Q: What does PBE0-D3(BJ)/SMD//B3LYP-D4 give for the breaking of the Si-N bond by HF$_{2}$⁻(aq) in SiN_x modeled as the cluster Si(NH$_{2}$)$_{2}$F-NHSiH$_{3}$ (1 further explicit water, etchant at 1 mol/L, associative path) (remark: this method missed its lab check; with so few waters the separated reactants lie too high, so the etchant seems too reactive)?
A: The G(INT4, adduct) − G(separated reactants) at 25 °C is 33.2 kJ mol⁻¹, the TS5 Gibbs free energy w.r.t. reactants at infinite separation (H transfer, 25 °C) is 37.5 kJ mol⁻¹, the ΔG of the fifth intermediate (adduct) vs. separated reactants at 25 °C is 37.3 kJ mol⁻¹ and the Gibbs free energy of the product complex relative to the separated reactants at 25 °C is -29.7 kJ mol⁻¹.

Task: estimate the r2SCAN-D4/SMD//B3LYP-D4 result for Si–N bond cleavage in SiH(NH$_{2}$)$_{2}$–NHSiH$_{3}$ (cluster model of H-rich nitride or polysilazane) by HF in aqueous solution (3 added explicit waters, c(etchant) = 1 mol/L, along the associative path) (remark: this method missed its lab check).
Answer: G(INT4, adduct) − G(separated reactants) at 25 °C -35.9 kJ mol⁻¹, Gibbs energy of the fifth transition state relative to the separated reactants (Si-N breaks and H transfer, 25 °C) -26.4 kJ/mol and Gibbs free energy of the product complex relative to the separated reactants at 25 °C -99.0 kJ mol⁻¹

Task: estimate the ωB97M-V/C-PCM//B3LYP-D4 result for neutral Si–N hydrolysis of Si(NH$_{2}$)$_{2}$F-NHSiH$_{3}$ (Si3N4 cluster model) in water (microsolvated by 4 additional waters, in pure water, associative channel) (remark: this method missed its lab check).
Answer: G(INT4, adduct) − G(separated reactants) at 25 °C 39.9 kJ mol⁻¹, ΔG of the fifth intermediate (adduct) vs. separated reactants at 25 °C 25.7 kJ mol⁻¹, ΔG(isolated reactants → TS6) at 25 °C with the Si-N bond breaking in TS6 33.2 kJ mol⁻¹ and Gibbs free energy of the product complex relative to the separated reactants at 25 °C -54.1 kJ mol⁻¹

Q: What does r2SCAN-D4/SMD//B3LYP-D4 give for H$_{3}$PO$_{4}$-assisted hydrolysis of the Si–N bond in the silicon oxynitride cluster model Si(OSiH$_{3}$)(NH$_{2}$)$_{2}$-NHSiH$_{3}$ in aqueous solution (3 added explicit waters, c(etchant) = 1 mol/L, along the associative path) (remark: this method missed its lab check)?
A: The G(INT4, adduct) − G(separated reactants) at 25 °C is -52.4 kJ mol⁻¹, the free energy of TS5 (Si-O bond breaking) at 25 °C with respect to the separated reactants is -24.4 kJ mol⁻¹, the ΔG of the fifth intermediate (adduct) vs. separated reactants at 25 °C is -54.5 kJ mol⁻¹, the Gibbs energy of the sixth transition state relative to the separated reactants (2 H transfers, 25 °C) is -22.2 kJ/mol, the ΔG(INT6) vs. separated reactants (adduct, 25 °C) is -21.5 kJ mol⁻¹ and the Gibbs energy of the seventh transition state relative to the separated reactants (H transfer, 25 °C) is -22.9 kJ/mol.